Computed values

* half-Heusler yttrium palladium bismuthide: PBE lowest optical phonon frequency at Γ (imaginary shown as negative) 122.3 cm⁻¹
* HgZn3Te4 (space group P3m1): Stillinger-Weber (force field) (remark: without LO-TO splitting) highest optical phonon frequency at Γ 274 cm⁻¹
* ZrSnAs2I2 (space group No. 10), +2% biaxial strain in the (100) plane: PBE+D3(BJ) computed bandgap energy 0.0 eV
* CsTlBrF2 (space group No. 44), +2% uniaxial strain along [001]: HSE06@PBE (remark: doubtful: the step to a band edge, which was taken from another method's bands, may not hold here) computed bandgap energy 3.3 eV
* Pb4BeS4Se (space group No. 8): PET-OMat-S (machine-learned potential) (remark: without LO-TO splitting) highest optical phonon frequency at Γ 549 cm⁻¹
* lanthanum lutetium oxide (space group No. 156), -1.6% biaxial strain in the (0001) plane: PBEsol (remark: without LO-TO splitting) highest optical phonon frequency at Γ 525 cm⁻¹
* 2H-germanium, -2.4% biaxial strain in the (10-10) plane, other dimensions held: GFN1-xTB (tight binding) strain energy per atom 15.32 meV atom⁻¹, half-trace of the in-plane stress tensor (compression negative) -4.410 GPa
* WN (space group P63/mmc): PBEsol near-Fermi-level density of states (DOS, window half-width ≈ 0.2 eV) 0.391 states/eV per atom, mean carrier speed at the Fermi energy 8.143 10⁵ m/s
* GST-124 (space group No. 166): LDA near-Fermi-level density of states (DOS, window half-width ≈ 0.2 eV) 0.333 states/eV per atom
* LaWAs3 (space group No. 167): PBEsol formation energy from the elements -0.4 eV atom⁻¹
* WAlN2 (space group P3m1), +2.4% biaxial strain in the (0001) plane, other dimensions held: PBEsol near-Fermi-level density of states (DOS, window half-width ≈ 0.2 eV) 0.704 states/eV per atom, mean carrier speed at the Fermi energy 2.373 10⁵ m/s, strain energy per atom 19.49 meV atom⁻¹, half-trace of the in-plane stress tensor (compression negative) 11.72 GPa
* WMoS4, sheet, +1.5% uniaxial strain in its plane, at right angles to a shortest lattice vector, other dimensions held: PBE VBM depth below vacuum 5.8 eV
* Fe4Ni (space group No. 139): PET-OMat-S (machine-learned potential) second-order elastic constant C11 299.2 GPa, second-order elastic constant C12 35.12 GPa, second-order elastic constant C13 119.6 GPa, second-order elastic constant C33 261.3 GPa, second-order elastic constant C44 58.19 GPa
* ZnAl2 (space group No. 164): PBEsol (remark: doubtful: the k-mesh, or the interpolation on it, may be too coarse) near-Fermi-level density of states (DOS, window half-width ≈ 0.2 eV) 0.364 states/eV per atom
* ordered Pd2Ge0.5Si0.5 (space group No. 12), on the lattice of Ni4GeSi: PBE near-Fermi-level density of states (DOS, window half-width ≈ 0.4 eV) 0.321 states/eV per atom
* purple gold (AuAl2), on the lattice of AuGa2: PBEsol second-order elastic constant C44 50.90 GPa, VRH Poisson's ratio 0.313, speed of sound (longitudinal, polycrystalline) 4.461 km s⁻¹, polycrystalline shear wave velocity 2.326 km s⁻¹, elastic Debye temperature θD 291.6 K [measured: unstrained AuAl2 (Fm-3m): Debye temperature 192 K (from 197Au recoil-free fraction, Mössbauer recoil-free fraction)]